Computed values

When hole carriers in K3CO3F in R-3c, rhombohedral is calculated with r2SCAN + spin-orbit coupling (remark: The holes are so heavy that they may hop rather than move in bands, which the calculation assumes), the Seebeck coefficient α for a doping density of 1e+18/cm³ at 600 K is 772 uV/K, the Seebeck coefficient α for a doping density of 1e+19/cm³ at 600 K is 573 uV/K, the Seebeck coefficient α for a doping density of 1e+20/cm³ at 600 K is 375 uV/K and the Seebeck coefficient α for a doping density of 1e+21/cm³ at 600 K is 174 uV/K.
When hole carriers in rhombohedral Sb2Se3 in R-3m, rhombohedral is calculated with r2SCAN + spin-orbit coupling (remark: The undoped crystal's own electrons and holes change the coefficient by 10 μV/K or more up to 10¹⁸ per cm³ at 300 K, up to 10¹⁹ at 600 K and up to 10²⁰ at 900 K, and the second set's often at heavier doping and lower temperature too. Those values hang on the gap, and on giving electrons and holes the same relaxation time. r2SCAN usually makes a gap too narrow. HSE06 gives these bands a gap of 0.19 eV), the Seebeck coefficient α for a doping density of 1e+18/cm³ at 600 K is 46 uV/K, the Seebeck coefficient α for a doping density of 1e+19/cm³ at 600 K is 251 uV/K, the Seebeck coefficient α for a doping density of 1e+20/cm³ at 600 K is 210 uV/K and the Seebeck coefficient α for a doping density of 1e+21/cm³ at 600 K is 75 uV/K.
We ran HSE06 + spin-orbit coupling on electrons as charge carriers in SrLiSb in Pnma, orthorhombic and found that its Seebeck coefficient α for a doping density of 1e+18/cm³ at 600 K is -556 uV/K, its Seebeck coefficient α for a doping density of 1e+19/cm³ at 600 K is -361 uV/K, its Seebeck coefficient α for a doping density of 1e+20/cm³ at 600 K is -192 uV/K and its Seebeck coefficient α for a doping density of 1e+21/cm³ at 600 K is -72 uV/K.
We ran r2SCAN + spin-orbit coupling on electrons as charge carriers in Cu3PSe3S in Cm, monoclinic (remark: The undoped crystal's own electrons and holes change the coefficient by 10 μV/K or more up to 10¹⁸ per cm³ at 600 K and up to 10¹⁹ at 900 K, and the second set's often at heavier doping and lower temperature too. Those values hang on the gap, and on giving electrons and holes the same relaxation time. r2SCAN usually makes a gap too narrow. HSE06 gives these bands a gap of 1.10 eV) and found that its Seebeck coefficient α for a doping density of 1e+18/cm³ at 600 K is -244 uV/K, its Seebeck coefficient α for a doping density of 1e+19/cm³ at 600 K is -325 uV/K, its Seebeck coefficient α for a doping density of 1e+20/cm³ at 600 K is -170 uV/K and its Seebeck coefficient α for a doping density of 1e+21/cm³ at 600 K is -79 uV/K.
When hole carriers in Sn3Bi2Se6 in R-3m, rhombohedral is calculated with r2SCAN + spin-orbit coupling (remark: The undoped crystal's own electrons and holes change the coefficient by 10 μV/K or more up to 10¹⁹ per cm³ at 300 K, up to 10²⁰ at 600 K and up to 10²⁰ at 900 K, and the second set's often at heavier doping and lower temperature too. Those values hang on the overlap, and on giving electrons and holes the same relaxation time. r2SCAN can close a real gap. HSE06 gives these bands a gap of 0.06 eV), the Seebeck coefficient α for a doping density of 1e+18/cm³ at 600 K is 104 uV/K, the Seebeck coefficient α for a doping density of 1e+19/cm³ at 600 K is 113 uV/K, the Seebeck coefficient α for a doping density of 1e+20/cm³ at 600 K is 156 uV/K and the Seebeck coefficient α for a doping density of 1e+21/cm³ at 600 K is 68 uV/K.
We ran HSE06 + spin-orbit coupling on electrons in LuCuO2 in P63/mmc and found that its Seebeck coefficient α for a doping density of 1e+18/cm³ at 600 K is -611 uV/K, its Seebeck coefficient α for a doping density of 1e+19/cm³ at 600 K is -415 uV/K, its Seebeck coefficient α for a doping density of 1e+20/cm³ at 600 K is -240 uV/K and its Seebeck coefficient α for a doping density of 1e+21/cm³ at 600 K is -111 uV/K.
We ran HSE06 + spin-orbit coupling on electrons as charge carriers in InAg2BS4 in I-4, tetragonal and found that its Seebeck coefficient α for a doping density of 1e+18/cm³ at 600 K is -389 uV/K, its Seebeck coefficient α for a doping density of 1e+19/cm³ at 600 K is -201 uV/K and its Seebeck coefficient α for a doping density of 1e+20/cm³ at 600 K is -66 uV/K.
When electrons as charge carriers in SnBi4S7 in P-3m1, trigonal is calculated with HSE06 + spin-orbit coupling, the Seebeck coefficient α for a doping density of 1e+18/cm³ at 600 K is -334 uV/K, the Seebeck coefficient α for a doping density of 1e+19/cm³ at 600 K is -234 uV/K and the Seebeck coefficient α for a doping density of 1e+20/cm³ at 600 K is -86 uV/K.